Simulation summary

- the aqueous cleavage of the In-Sb bond of InCl2(H2O)-SbH2 (a cluster model of InSb) by HBr, 3 further explicit waters, etchant at 1 mol/L, its parts already together, a path on which the metal first binds the new group: PBE0-D3(BJ)/SMD//B3LYP-D4 (remark: this method missed its lab check; the change with temperature is unreliable; the metal has fewer neighbors than in many solids, so may react far more easily than its film; the metal may hold too few waters; ωB97M-V's barriers on metals are below measured ones) log10 of the Eyring rate constant per bond (s⁻¹) at 80 °C and 1 M preassociated etchant 0.8
- gaseous IrF2: ωB97M(2)//PBE0-D3(BJ) energy of the BS doublet above the quartet 38.2 kJ mol⁻¹
- adsorbate-free Cu(111), Si atom (bonded to 3 H, and to 3 Cu of the surface) of intact adsorbed Si2H6, θ = 1.14 nm⁻²: RPBE ΔSCF on r2SCAN+rVV10 geometries (remark: its lab check passed, but had no case like this; partly dissociated, with a bond stretched by over 18%; at best metastable, as a reacted form is lower) Si 2p3/2 XPS peak position on a Fermi-referenced binding-energy scale calibrated with one measured line 100.05 eV
- (0001)-oriented wurtzite AlN between short-circuited (110)-oriented WSi2 electrodes, 8 cation planes thick, tetragonal WSi2 strained to fit the film, abrupt single-domain model: PBEsol with a finer k-mesh on r2SCAN+rVV10 geometries (remark: the same calculation in HSE06 missed its lab check; an electrode reconstructed) n-type SBH (polarization away from the interface) 2.21 eV, electron barrier Φ_e at the interface with positive bound polarization charge 2.53 eV, Schottky barrier for holes Φ_Bp (P away from the contact) 2.01 eV, φ_Bp at the interface where P points from the film into the electrode 1.70 eV
- GeSi3 (P-4m2), vanadium (V, which isn't a vacancy) on Si's site, an ordered alloy, on the 2g site with 2 Si + 2 Ge neighbours at a mean 2.38 Å, in the growth that favours it most, with chemical potentials relative to the elements of -1.39 eV for V and 0 eV for Si: r2SCAN with HSE06 band edges (remark: the defect may not keep this charge in a larger cell; not checked against measurements) ΔE_f(q = -2) with the Fermi energy at the VBM 5.82 eV
- amorphous oxide of Ga and Zn in the atomic ratio 5:1, O atom (bonded to 2 Ga and 1 Zn; 2.75 Å from the defect) at an O vacancy holding two H (charge 0; as two H on metals; the missing O was bonded to 2 Ga and 2 Zn; nearest metals Zn at 1.8 Å, Ga at 2.0 Å, Ga at 2.1 Å, Zn at 2.3 Å and Ga at 3.3 Å): HSE06 on r2SCAN geometries (remark: such values missed their lab check; a learned potential made the glass) C_Q(¹⁷O) 6.07 MHz
- gas-phase oxidative addition RhCp + SiH2Cl2 → Rh(SiH2Cl)CpCl: ωB97X-D3(BJ) q(Rh) (Hirshfeld, product) 0.29 e
- gas-phase reaction SiH2I2 + HF → SiH2FI + HI: r2SCAN-D4//PBE0-D3(BJ) ΔrH(298 K) -54.2 kJ mol⁻¹
- gaseous Lu(OH), name: hydroxolutetium: PBE0-D3(BJ)//ωB97X-D3(BJ) (remark: not checked against measurements) ionisation energy (vertical) 6.58 eV, ionization energy (adiabatic) 6.52 eV
- a-InGaZnO (In:Ga:Zn = 2:1:1), Zn atom (bonded to 4 O at 1.89 to 2.13 Å), melt-quench model no. 5, without defects: HSE06 on r2SCAN geometries (remark: such values missed their lab check; a learned potential made the glass) ⁶⁷Zn NQCC (C_Q) -26.9 MHz
- one O atom filling a single W vacancy 5.1 Å beneath the Si-terminated (112) facet of tetragonal-phase WSi2, O shifts off the site during geometry optimization: RPBE on rescaled rev-vdW-DF2 geometries (remark: the same calculation in rev-vdW-DF2 missed its lab check on pure metals) O_W defect formation energy with chemical potentials from gas-phase H2O minus H2 for O and the elemental solid for W 3.61 eV
- nitrogen–rhodium neutral-atom pair in isolation, lowest-energy spin-unrestricted solution found: scalar-relativistic r2SCAN number of excess majority-spin electrons at a distance of 1 Å 0.00, number of excess majority-spin electrons at a distance of 1.1 Å 0.00, number of excess majority-spin electrons at a distance of 1.2 Å 0.00, number of excess majority-spin electrons at a distance of 1.3 Å 0.00, number of excess majority-spin electrons at a distance of 1.4 Å 2, number of excess majority-spin electrons at a distance of 1.5 Å 2
- amorphous InGaZnO4 of low density (5.53 g/cm³), In atom (bonded to 5 O; 3.39 Å from the defect) at interstitial H (charge -1; as H on metal; nearest metals Zn at 1.7 Å, In at 1.9 Å, Zn at 2.9 Å, In at 2.9 Å and In at 3.4 Å): HSE06 on r2SCAN geometries (remark: such values missed their lab check, which had only other elements; a learned potential made the glass; usually not the lowest form at this charge) C_Q(¹¹⁵In) 206 MHz
- 5-layer stack of WSe2 in AbA BaB CbC BaB AbA stacking, anion positions in capital letters, lowest atomic plane first: rev-vdW-DF2 with spin-orbit coupling (remark: not checked against measurements) energy of the conduction band bottom at 0.56 of the Γ-to-K line with the top-side vacuum level set to zero -4.139 eV, contribution of layer 1 from the bottom to the conduction band minimum 5 %, contribution of layer 2 from the bottom to the conduction band minimum 24 %, contribution of layer 3 from the bottom to the conduction band minimum 43 %, contribution of layer 4 from the bottom to the conduction band minimum 24 %, contribution of layer 5 from the bottom to the conduction band minimum 5 %
- amorphous Si3N4 with surface densities of 4.3 NH2 and 4.3 NH per nm², reaction Ru(tmm)(CO)3 → RuC7H6O3(NH2)* (in which the surface's Si-N bond parts, with what it took from the surface in brackets; Ru(tmm)(CO)3 = tricarbonyl(trimethylenemethane)ruthenium), 1.16 nm² of surface per supercell: rev-vdW-DF2//r2SCAN+rVV10 (remark: r2SCAN+rVV10 missed its lab check on barriers; its edge-sharing tetrahedra may be unusually reactive; one patch of a glass that a learned potential made; the slab has a lower form) activation barrier relative to the adsorbed state 1.55 eV, apparent activation energy relative to the separated reactants 0.97 eV
- Cu2O(100) slab with 5.6 bridge-bonded OH per nm² (native Cu oxide model), reaction O-H* + AlMe3 → O-AlMe2* + CH4 (AlMe3 = trimethylaluminium), 1.43 nm² periodic slab, gas held at 10 Pa: transition-state theory on HSE06-D3(BJ)//r2SCAN+rVV10 (remark: r2SCAN+rVV10 missed its lab check on sticking probabilities) log10(net TOF / s⁻¹) at 150 °C, without competing reactions 4.5, log10(net TOF / s⁻¹) at 250 °C, without competing reactions 4.4, log10(net TOF / s⁻¹) at 350 °C, without competing reactions 4.4, log10(net TOF / s⁻¹) at 450 °C, without competing reactions 4.4
- C in place of one N atom 4.8 Å below the N-terminated ε-TaN(10-11) surface: RPBE on rescaled rev-vdW-DF2 geometries (remark: the same calculation in rev-vdW-DF2 missed its lab check on pure metals; run without spin, though it may be magnetic) substitution energy (C taken from gaseous CH4 minus 2 H2, N returned to gaseous NH3 minus 3/2 H2) 1.66 eV
- CH3C adsorbed on Si-terminated ZrSi2(021) (axes c < a < b): rev-vdW-DF2 net QTAIM charge on the adsorbate -1.69 e, ΔWF on adsorption, 0.92 nm² per adsorbate -0.39 eV, upper end of the adsorbate's harmonic vibrational spectrum 2990 cm-1
- O_i in a-In-Ga-O (In:Ga = 2:1), site of a peroxide dumbbell at defect charge 0, one O lying 2.07 Å from Ga and 2.31 and 2.55 Å from two In, its partner 2.14 and 2.19 Å from two In: DD-PBE0 (remark: a learned potential made the glass; not checked against measurements, and a related check on crystals missed; a single hole may be bound too weakly; one site in one model) correlation energy U including structural relaxation -1.15 eV
- germanium vacancy close to the interface between SiO2 and Si0.75Ge0.25(001) strained to the Si lattice constant, 6.3 angstroms inside the Si0.75Ge0.25 from interface 1, at a site with 1 Ge and 3 Si bonds: HSE06 (remark: one site in one model; this method missed its lab check) isotropic 29Si hyperfine splitting constant of the atom bearing the most spin density, in the +1 charge state -293.5 MHz
- gaseous MoO2(C2H5)Br: ωB97X-D3(BJ) permanent electric dipole moment (μ) 2.93 D
- Sb-for-Sn substitution in suspended single-layer SnS with puckered (phosphorene-like) structure: dielectric-dependent range-separated hybrid r2SCAN (remark: such values missed their lab check) transition level ε(+/-) measured from the VBM 1.93 eV, transition level ε(+/-) measured down from the CBM 1.15 eV, ε(+1/-1) − E_vac -3.74 eV
- bare Co(0001), reaction AcOH → OAc* + H* (by O-H scission; AcOH = acetic acid), 0.84 nm² cell: r2SCAN+rVV10 QTAIM charge of the reacting H atom at the transition state 0.15 e
- gas-phase ion-pair formation e⁻ + MoMe2 → MoMe⁺ + CH3⁻ + e⁻: PBE0-D3(BJ)//ωB97X-D3(BJ) (remark: not checked against measurements) reaction threshold energy from thermochemistry at 0 K 9.71 eV